HSE06 predicts that copper replacing silicon (Cu_Si) in sinoite (disilicon dinitride oxide) (spin-1 center in the -1 charge state, symmetry close to C1) has a sum of Cu atomic spin populations of 0.99 electrons, a sum of N atomic spin populations of 0.82 electrons, a sum of O atomic spin populations of 0.14 electrons and a sum of Si atomic spin populations of 0.06 electrons.
HSE06 gives the nitrogen–copper complex (N_O–Cu_i) in low quartz (silica) (defect charge -1, electron spin 1/2, point symmetry ~C1) (remark: this charge is never the stable one) a sum of Cu atomic spin populations of 0.30 electrons, a sum of N atomic spin populations of 0.03 electrons, a sum of O atomic spin populations of 0.41 electrons and a sum of Si atomic spin populations of 0.26 electrons.
PBEsol on HSE06 geometries predicts that copper replacing titanium (Cu_Ti) in anatase (titanium dioxide) (charge q = +1, electron spin 2, symmetry ≈ Cs) (remark: a lower, rearranged state exists) has a sum of Cu atomic spin populations of 0.94 electrons, a sum of O atomic spin populations of 3.09 electrons and a sum of Ti atomic spin populations of -0.03 electrons.
PBEsol on HSE06 geometries predicts that Cu on Zn's site next to a vacancy of Zn in wurtzite ZnO (space group P63mc) (charge -1, spin 1, about Cs symmetry) has a sum of Cu atomic spin populations of 0.78 electrons, a sum of O atomic spin populations of 1.09 electrons and a sum of Zn atomic spin populations of 0.14 electrons.